First-principles data

crystal & case & theory & remark & decadic logarithm of the rate of passage over the barrier (s⁻¹ per empty site) starting from gas at 1 Torr and 100 °C & decadic logarithm of the rate of passage over the barrier (s⁻¹ per empty site) starting from gas at 1 Torr and 200 °C & decadic logarithm of the rate of passage over the barrier (s⁻¹ per empty site) starting from gas at 1 Torr and 300 °C & decadic logarithm of the rate of passage over the barrier (s⁻¹ per empty site) starting from gas at 1 Torr and 400 °C & log10 of the rate constant (s⁻¹) for reaction from the adsorbed state at 100 °C & log10 of the rate constant (s⁻¹) for reaction from the adsorbed state at 200 °C \\
\hline
α-cristobalite SiO$_2$(101) with a single-silanol density of 4.9 nm⁻² & reaction O-InMe2* + NH2 → O-InMe(CH2)* + NH3 (hydrogen abstraction by a radical; following O-H* + InMe3 → O-InMe2* + CH4; the grafted In is bonded to one O and one OH of the surface), simulation cell of area 1.63 nm² & transition-state theory on HSE06-D3(BJ)//r²SCAN+rVV10 & not checked against measurements; depends by tenths of an eV on whether the radical is hydrogen-bonded; depends on whether the radical takes a hydrogen bond & 0.6 & 1.1 & 1.5 & 1.8 & 7.5 & 8.4 \\